DFT results

Sr3Bi2O (space group Cmcm), (150) surface
functional: r2SCAN+rVV10
surface energy σ: 0.61 J m-2

tetragonal CeMgSbN (space group P4/nmm)
functional: r2SCAN+rVV10
formation enthalpy: -1.14 eV/atom

tetragonal Pt7InSb2 (space group I4/mmm)
functional: r2SCAN+rVV10
atomic volume: 17.9 A^3/atom

orthorhombic Ca3FeGe2O8 (space group Pmc2_1)
functional: r2SCAN+U
formation enthalpy: -2.55 eV/atom

tetragonal Y3ZrPd12 (space group P4/mmm)
functional: r²SCAN
phonon-limited resistivity at 300 K along the most conductive direction (r2SCAN, with any spin-orbit correction): 8.51 micro-ohm cm

CrB-type tungsten monoboride
functional: r²SCAN
magnetization M: 0.00 μ_B/atom

TaS2 (space group P63mc)
functional: r2SCAN, with independent particles
imaginary part of the film's refractive index at 365 nm: 0.97
thin-film refractive index (n) at λ = 365 nm: 3.46

orthorhombic Y3C (space group Immm)
functional: rev-vdW-DF2
formation enthalpy: -0.21 eV/atom

YSi2 (space group Cmmm), (151) surface
functional: r²SCAN
surface energy σ: 0.83 J m-2

FeCo5Al4 (space group P4/mmm)
functional: r²SCAN
calculated VBM–CBM gap: 0.00 eV

rhombohedral MgZnTeSe (space group R3m)
functional: strained cells' stresses (r2SCAN)
longitudinal elastic constant supplied to AMSET: 76 GPa

orthorhombic Mn2ZnN (space group Cmcm)
functional: r²SCAN
atomic volume: 11.8 A^3/atom